Simulation summary

Calculations on an N atom (in H3N2Ni; bonded to H, N and Ni; accepting an H bond from O) of the adsorbed product of the step O-Ni(acac)* + N2H4 → O-Ni(NHNH2)* + Hacac (earlier: Ni(acac)2 binds at O-H and loses acac as Hacac) on α-cristobalite SiO2(101) with 4.9 single silanols per nm² (coverage 0.61 per nm²) with PBEsol ΔSCF on r2SCAN+rVV10 geometries (remark: its lab check passed, but had no case like this; the product may have lower forms) yield an EB(N 1s) (adsorbate-free surface E_vac = 0, calibrated to one experimental line) of 406.03 eV.

Calculations on an N atom (in C7H12NOZr; bonded to 2 C and Zr; accepting an H bond from O) of the adsorbed product of the step O-Zr(C5H5)(NMe2)2* + H2O → O-Zr(C5H5)(NMe2)(OH)* + HNMe2 (earlier: ZrCp(NMe2)3 binds at O-H and loses NMe2 as HNMe2) on hydroxylated hexagonal La2O3(0001), with 10.0 OH per nm² (coverage 0.83 per nm²) with PBEsol ΔSCF on r2SCAN+rVV10 geometries (remark: its lab check passed, but had no case like this; one of several forms of this termination; the surface is metastable, as it has a lower form; the product may have lower forms; a little less sure, as it converged slowly) yield an EB(N 1s) (adsorbate-free surface E_vac = 0, calibrated to one experimental line) of 401.07 eV.

Calculations on a surface N atom (bonded to 3 Al, and to Hf of the adsorbate; 0.2 Å above the adsorbate-free surface's top heavy atom; one of 2 alike) beside reacted HfCp(NMe2)3 (split into C9H17HfN2 (on Al and N) and C2H6N (on Al)) on bare AlN(10-10) (coverage 0.59 per nm²) with HSE06 ΔSCF on r2SCAN+rVV10 geometries (remark: its lab check passed, but had no case like this; other products may be lower) yield an EB(N 1s) (adsorbate-free surface E_vac = 0, calibrated to one experimental line) of 401.10 eV and a ΔEB(N 1s) relative to the substrate line of -0.02 eV.

With HSE06 ΔSCF on r2SCAN+rVV10 geometries, we obtain for a surface N atom (bonded to 2 Si, and to 2 B of the adsorbate; 0.1 Å below the adsorbate-free surface's top heavy atom) beside reacted B2H6 (split into B2H5 (on N and Si) and H (on Si)) on bare β-Si3N4(0001) (coverage 0.67 per nm²) (remark: its lab check passed, but had no case like this; the surface is metastable, as it has a lower form; other products may be lower) an EB(N 1s) (adsorbate-free surface E_vac = 0, calibrated to one experimental line) of 404.87 eV and a ΔEB(N 1s) relative to the substrate line of 2.21 eV.

With RPBE ΔSCF on r2SCAN+rVV10 geometries, we obtain for an N atom (bonded to 2 C and Si, and to Ru of the surface; one of 2 alike) of intact adsorbed SiH2(NMe2)2 on O(2×2)/Ru(0001) surface with hcp-site O at 1/4 ML coverage (0.99 nm⁻² coverage) (remark: its lab check passed, but had no case like this; at best metastable, as a reacted form is lower; a bond of the surface opens) a N 1s core-level binding energy (CLBE, Fermi-level reference, aligned to one measured peak) of 398.11 eV.

With PBEsol ΔSCF on r2SCAN+rVV10 geometries, we obtain for an N atom (in C2H6N; bonded to 2 C, and to Ga of the surface) of reacted SiH(NMe2)3 (split into C4H13N2Si (on Ga and N) and C2H6N (on Ga)) on bare, unpassivated (10-10) GaN (1.01 nm⁻² coverage) (remark: its lab check passed, but had no case like this; other products may be lower) an EB(N 1s) (adsorbate-free surface E_vac = 0, calibrated to one experimental line) of 402.80 eV and a ΔEB(N 1s) relative to the substrate line of 0.72 eV.

Calculations on an N atom (in C2H6N; bonded to 2 C, and to Hf of the surface) of the adsorbed product of the step Ta(NMe2)5 → Ta(NMe2)4* + NMe2* on pristine (-111) facet of m-HfO2 (0.76 nm⁻² coverage) with PBEsol ΔSCF on r2SCAN+rVV10 geometries (remark: its lab check passed, but had no case like this; the product may have lower forms) yield an EB(N 1s) (adsorbate-free surface E_vac = 0, calibrated to one experimental line) of 402.38 eV.